In2TiBr6 (P4/mnc) | DFT-HSE06 | calculated band-gap energy: 1.85 eV